Calculated properties

| Formula | Symmetry | System | Theory | Remark | Result |
|---|---|---|---|---|---|
| TiN | Fm-3m | vacancy-mediated migration of palladium, on N's site, paired with a vacancy of N, rich limits set by the pure elements or spontaneous vacancies, ignoring other compounds | r2SCAN meta-GGA | this method missed its lab check; diffusion in real samples may be far faster | E$_a$ for diffusion, equilibrium c$_v$, Ti-rich 3.56 eV; E$_a$ for diffusion, equilibrium c$_v$, N-rich 5.78 eV |
| AlRu | Pm-3m | vacancy-mediated migration of silicon, on Al's site, paired with a vacancy of Al, rich limits set by the pure elements or spontaneous vacancies, ignoring other compounds | PBEsol on r2SCAN geometries | the same calculation in r2SCAN missed its lab check; a structure wasn't relaxed in its final electronic state; an upper bound; the vacancy wasn't relaxed in its final electronic state; diffusion in real samples may be far faster | E$_a$ for diffusion, equilibrium c$_v$, Ru-rich 5.68 eV; E$_a$ for diffusion, equilibrium c$_v$, Al-rich 6.93 eV |
| NiAl | Pm-3m | Cu migration by the vacancy mechanism, on Al's site, paired with a vacancy of Al, rich limits set by the pure elements or spontaneous vacancies, ignoring other compounds | optB86b-vdW on r2SCAN geometries | the same calculation in r2SCAN missed its lab check; diffusion in real samples may be far faster | E$_a$ for diffusion, equilibrium c$_v$, Ni-rich 2.97 eV; E$_a$ for diffusion, equilibrium c$_v$, Al-rich 4.03 eV |
| TaC | Fm-3m | vacancy-mediated migration of nickel, on Ta's site, paired with a vacancy of Ta, rich limits set by the pure elements or spontaneous vacancies, ignoring other compounds | PBEsol on r2SCAN geometries | the same calculation in r2SCAN missed its lab check; a lower path may be missing; diffusion in real samples may be far faster | E$_a$ for diffusion, equilibrium c$_v$, Ta-rich 7.34 eV; E$_a$ for diffusion, equilibrium c$_v$, C-rich 6.91 eV |
| WSi$_2$ | I4/mmm | vacancy-mediated migration of gold, on Si's site, paired with a vacancy of Si, rich limits set by the pure elements or spontaneous vacancies, ignoring other compounds | optB86b-vdW on r2SCAN geometries | the same calculation in r2SCAN missed its lab check; may not be converged with the cell's size; diffusion in real samples may be far faster | E$_a$ for diffusion, equilibrium c$_v$, W-rich 2.26 eV; E$_a$ for diffusion, equilibrium c$_v$, Si-rich 2.72 eV |
| TiC | Fm-3m | vacancy-mediated migration of tungsten, on Ti's site, paired with a vacancy of Ti, rich limits set by the pure elements or spontaneous vacancies, ignoring other compounds | RPBE on r2SCAN geometries | the same calculation in r2SCAN missed its lab check; a lower, disordered structure isn't counted; a lower path may be missing; diffusion in real samples may be far faster | E$_a$ for diffusion, equilibrium c$_v$, Ti-rich 9.53 eV; E$_a$ for diffusion, equilibrium c$_v$, C-rich 9.03 eV |
| Cu | Fm-3m | vacancy-mediated migration of iridium, on Cu's site, paired with a vacancy of Cu | PBEsol on r2SCAN geometries | the same calculation in r2SCAN missed its lab check on differences between solutes | intrinsic diffusion activation energy (equilibrium vacancies) 2.77 eV; activation energy for diffusion with a frozen-in vacancy concentration 1.52 eV |
| W$_2$C | P-31m | vacancy-mediated migration of cobalt, on W's site, paired with a vacancy of W, rich limits set by the pure elements or spontaneous vacancies, ignoring other compounds | optB86b-vdW on r2SCAN geometries | the same calculation in r2SCAN missed its lab check; a lower path may be missing; diffusion in real samples may be far faster | E$_a$ for diffusion, equilibrium c$_v$, W-rich 4.07 eV; E$_a$ for diffusion, equilibrium c$_v$, C-rich 3.99 eV |